DFT results

shorted capacitor of tetragonal (P4mm) PbTiO3 (001) on SrO-ended SrRuO3(001) and under Ir(001), 17 cation planes ending in TiO2, cubic perovskite SrRuO3 and fcc Ir electrodes coherently matched to the film, abrupt single-domain model, P pointing from the top interface toward the bottom by spin-polarized r²SCAN+rVV10 on geometries relaxed without spin (remark: the same calculation in HSE06 missed its lab check; carriers spilled into the film in r2SCAN+rVV10, so barriers and fields reflect a pinned band edge, not the interface) → Φ_n (P pointing away from the interface) 0.56 eV, Schottky barrier for electrons Φ_Bn (P toward the contact) -0.37 eV, hole Schottky barrier height with polarization pointing away from the interface 1.45 eV, hole Schottky barrier height with polarization pointing toward the interface 2.37 eV
tetragonal P4mm BaTiO3(001) ferroelectric capacitor with Pt(001) electrodes under short-circuit boundary conditions, 17-cation-plane film, TiO2-ended, fcc Pt epitaxially strained to the film, abrupt interfaces, one polar domain, outermost cation layer at the top interface 100 % Nb, positive bound charge at the top interface by RPBE on r²SCAN+rVV10 geometries (remark: the same calculation in HSE06 missed its lab check) → Φ_n (P pointing away from the interface) 0.33 eV, Schottky barrier for electrons Φ_Bn (P toward the contact) 0.56 eV, hole Schottky barrier height with polarization pointing away from the interface 1.58 eV, hole Schottky barrier height with polarization pointing toward the interface 1.36 eV